First-principles data

Formula; Space group; System; Theory; Lowest zone-center optical phonon frequency (negative if imaginary) [cm-1]
HfAu2; I4/mmm; at 6 GPa; WC; 113.2